germanium [Fd-3m, no. 227], periodically ordered alloy containing 1 O_Ge per 16 Ge lattice sites, charge-neutral Ge15O supercell, space group Imm2, [111] tensile loading, all other stresses zero
functional: r2SCAN
remark: the cell distorts with no load, and only one orientation of that was followed
distance between the Ge-Ge neighbours that the load stretches most (at 0% tensile strain): 2.461 Å
distance between the Ge-Ge neighbours that the load stretches most (at 1% tensile strain): 2.478 Å
distance between the Ge-Ge neighbours that the load stretches most (at 2.5% tensile strain): 2.503 Å
distance between the Ge-Ge neighbours that the load stretches most (at 5% tensile strain): 2.549 Å
distance between the Ge-Ge neighbours that the load stretches most (at 7.5% tensile strain): 2.601 Å
distance between the Ge-Ge neighbours that the load stretches most (at 10% tensile strain): 2.660 Å